We ran DFT-r2SCAN on Ca3AuSi2 (#14) and found that its number of 5d electrons per gold atom in filled states is 9.7, its band center ε_5d − EF of occupied Au states is -5.27 eV, its number of 3p electrons per silicon atom in filled states is 3.8 and its band center ε_3p − EF of occupied Si states is -2.46 eV.